CsRb2Al3F12 (R-3m) by DFT-r2SCAN → electron density-of-states effective mass 0.53 mₑ, conduction band effective density of states N_c at 300 K 9.7e+18 cm^-3, energy separation to the next conduction band 2.05 eV, m_h* 7.9 mₑ, m_dh* 18 mₑ, valence band effective density of states N_v at 300 K 1.8e+21 cm^-3
Al1 K1 Na2 P2 (Ibam) by r2SCAN+rVV10 shifted to the HSE06 gap → zero-frequency electronic refractive index 2.44, ε_inf 5.96, optical constant n at 589 nm 2.81, optical birefringence (λ → ∞) 0.149, birefringence at a wavelength of 589 nm 0.257, photon energy at which the direct absorption coefficient reaches 1 μm⁻¹ 2.24 eV
Si2 Sn1 Sr2 (Cmmm) by DFT-r2SCAN (remark: metallic, and in good metals electrons carry most of the heat) → Pugh ratio (K/G) 1.48, longitudinal elastic wave velocity (v_l) 4.57 km/s, transverse sound velocity 2.72 km/s, average speed of sound 3.01 km/s, θ_D 299 K, κ_min 0.62 W m⁻¹ K⁻¹
Cu5 Fe1 O8 (F-43m) by r2SCAN+U → calculated band gap 0.1 eV
Ce1 Cu2 Na2 Se4 (C2/m) by DFT-r2SCAN → distance between the nearest copper and selenium atoms 2.44 Å, distance between the nearest cerium and selenium atoms 2.86 Å, distance between the nearest sodium and selenium atoms 3.01 Å
C22H12N4 (P-1) by r2SCAN+rVV10 → distance between the nearest carbon and hydrogen atoms 1.08 Å, distance between the nearest carbon and nitrogen atoms 1.16 Å, nearest-neighbour C–C distance 1.35 Å
Ir3 Mg2 Sn1 (Cmmm) by DFT-r2SCAN → Ir-5d N(E_F) per eV per Ir atom 0.25, Sn-5s N(E_F) per eV per Sn atom 0.021, Sn-5p N(E_F) per eV per Sn atom 0.11
I (Immm) by r2SCAN+rVV10 → shear modulus 12.0 GPa, Young's modulus E 30.2 GPa, Poisson ratio (ν) 0.26, density 5.24 g/cc, B 12.7 GPa, universal anisotropy index (5G_V/G_R + K_V/K_R − 6) 7.6; vs measured: I (Cmce): bulk modulus 7.7 GPa (298 K); I (I2 molecular solid, Cmce): density 4.93 g/cm³ (298 K)
huntite-type GdFe3(BO3)4 by r2SCAN+U → magnetization M 0.0 μ_B/atom
K2 Se3 Si1 (C2/m) by r2SCAN+rVV10 shifted to the HSE06 gap → RI at 589 nm (along b) 2.05, refractive index n at 589 nm for polarisation normal to (100) 2.16, real part of the refractive index for E ∥ c at 589 nm 2.17
Co2 Ni1 Y3 (P4/mmm) by DFT-r2SCAN → Y 4d orbital occupancy per atom 2.3, DOS-weighted average of E − E_F over occupied Y 4d states -1.87 eV, Co 3d orbital occupancy per atom 7.8, DOS-weighted average of E − E_F over occupied Co 3d states -1.70 eV, Ni 3d orbital occupancy per atom 8.9, DOS-weighted average of E − E_F over occupied Ni 3d states -1.76 eV
Au3 Pt1 (I4/mmm) by DFT-r2SCAN → average Bader charge of Pt -0.09 e, average Bader charge of Au 0.03 e
Rb7NaZn2O6 (P-1) by DFT-r2SCAN → electron effective mass 0.40 mₑ
B1 Pd4 Pt2 Y2 (I4/mmm) by DFT-r2SCAN → distance between the nearest platinum and boron atoms 2.09 Å, distance between the nearest palladium and boron atoms 2.17 Å, distance between the nearest yttrium and palladium atoms 2.95 Å
Cs3As2 (C2/c) by DFT-HSE06 → max. abs. magnetic moment per As atom (within atomic spheres) 0.15 μ_B
Ru1 Sn4 Sr1 (I4/mcm) by DFT-r2SCAN → shear modulus 32.8 GPa, Young's modulus E 81.4 GPa, Poisson ratio (ν) 0.24, density 6.86 g/cc, B 49.4 GPa, universal anisotropy index (5G_V/G_R + K_V/K_R − 6) 0.55